We ran HSE06 on a bromine-for-selenium substitution in a sheet of Mo2S2SeTe (1 in 6) (remark: doubtful) and found that its IP is 4.4 eV.

We ran LDA on a tellurium-for-aluminum substitution (site 1 of 2) in SrAl4O7 (C2/c, No. 15) (1 in 8) (remark: doubtful: it includes the strain energy of another functional's geometry) and found that its ΔE_sub is 8.0 eV.

We ran PBEsol on a gold-for-ruthenium substitution (site 4 of 6) in MoRu6Co3 (P3m1, No. 156) (4.17% Au) and found that its DOS within ~0.4 eV of E_F is 1.063 states/eV per atom, its electron spin polarization in an energy window around E_F is -7.88 %, its net spin magnetisation per cell is 14.45 Bohr magnetons and its maximum spin magnetic moment on a single atom is 1.447 Bohr magnetons.

We ran MACE-MPA-0 (machine-learned potential) on Mg2GeO4(010) (Pbam, No. 55) (9.0 Å film) and found that its surface energy per unit area is 1.2 J m-2.

When MgTiZn (P4/nmm, No. 129) is calculated with PBEsol, the volume per atom is 17 Å³ per atom.

We ran rVV10 on a 2D sheet of W2S3Se (Pc, No. 7) (1 layer) (remark: doubtful) and found that its IP is 5.5 eV.

When Ti3Hf2C2N3 (R-3m, No. 166) is calculated with r²SCAN, the a-axis lattice constant is 3.118 angstrom and the c-axis lattice parameter is 37.99 angstrom.

When a silicon-for-antimony substitution in SnSbTe3 (P21/m, No. 11) (1 in 8) is calculated with rVV10, the ΔE_sub is 0.7 eV.